{"formula": "MnBiSbTe4", "case": "ultrathin sheet, +2.4% biaxial strain in its plane", "xc": "r2SCAN+rVV10", "EA [eV]": 4.3}
{"formula": "Bi4SSe3Te2", "case": "ultrathin sheet", "xc": "PBE0@PBE", "EA [eV]": 4.5}
{"formula": "aluminum chloride", "case": "ultrathin sheet, +3% biaxial strain in its plane", "xc": "GGA-PBEsol", "EA [eV]": 2.6}
{"formula": "Bi5SbSeTe8", "case": "ultrathin sheet", "xc": "PBE0@PBE", "EA [eV]": 4.0}
{"formula": "gallium telluride", "case": "ultrathin sheet", "xc": "LDA", "EA [eV]": 3.9}
{"formula": "BiInSe2Te", "case": "ultrathin sheet, -1% biaxial strain in its plane", "xc": "revPBE+D3", "remark": "doubtful", "EA [eV]": 4.7}
{"formula": "SnSb2Se2Te2", "case": "ultrathin sheet", "xc": "r²SCAN", "remark": "doubtful", "EA [eV]": 4.2}
{"formula": "cobalt chloride", "case": "ultrathin sheet, +2% uniaxial strain in its plane, at right angles to a shortest lattice vector, other dimensions held", "xc": "GGA-PBE", "EA [eV]": 5.9}